crystal, symmetry, case, method, remark, result
SrBi₂HfSO₅, "P1, no. 1", -, DFT-HSE06, -, theoretical E_gap 3.28 eV
sodium silver gallium sulfide NaAgGa₂S₄, "I4̄, no. 82", "neutral S(Ag), 32-atom cell, chemical potentials of the pure elements", MACE-MPA-0 (machine-learned potential), -, defect formation enthalpy ΔHf 1.60 eV
InAl₄PSb₄(100) surface, "I4̄, no. 82", thickness t = 4.8 Å, MACE-MPA-0+D3(BJ) (machine-learned potential), -, surface energy σ 0.90 J/m^2
antiperovskite Cu₄N, "Pm3̄m, no. 221", -, HSE12s, -, theoretical E_gap 0.00 eV
Ir-Co-Cu-Al compound IrCo₂Cu₂Al₅, "C2/m, no. 12", "Ga(Al) (next to 3 Al, 3 Co, 3 Cu and 2 Ir), 1 out of 15", DFT (LDA), doubtful: it includes the strain energy of another functional's geometry, substitution energy 0.51 eV
Ca-Y-Au compound CaY₂Au₃, "P4/mmm, no. 123", "Ni(Au) (14-fold site), 1 out of 12", DFT-r2SCAN, -, substitution energy 1.43 eV
niobium molybdenum sulfide Nb₄MoS₁₀, "R3m, no. 160", "neutral Va(S) (site 1 of 10), 45-atom cell, chemical potentials of the pure elements", r²SCAN+D3(BJ)-ATM, -, defect formation enthalpy ΔHf 2.49 eV
silver nickel telluride AgNiTe₂, "R3̄m, no. 166", "neutral Niᵢ, 28-atom supercell", DFT-PBEsol, -, DOS within ~0.4 eV of EF 0.546 states/eV per atom
In7GaAs4Sb4, Pm, -, SCAN+rVV10, -, theoretical energy gap between occupied and unoccupied states 0.000 eV
chromium gallium carbide MAX phase, "P6₃/mmc, no. 194", "Pb(Ga), 1 out of 8", DFT (LDA), doubtful: it includes the strain energy of another functional's geometry, substitution energy 3.33 eV
SnGe₂SiSe₈, "P2, no. 3", "Ga(Ge) (site 2 of 2), 1 out of 8", DFT-r2SCAN, "doubtful: the moment doesn't fit the electron count, so bands are partly filled on this k-mesh", theoretical maximum gap around the Fermi energy 1.910 eV; theoretical energy gap between occupied and unoccupied states 0.000 eV
yttrium nickel oxide Y₂Ni₂O₇, "Fd3̄m, no. 227", -, DFT-HSE06, -, theoretical maximum gap around the Fermi energy 1.686 eV; theoretical energy gap between occupied and unoccupied states 1.686 eV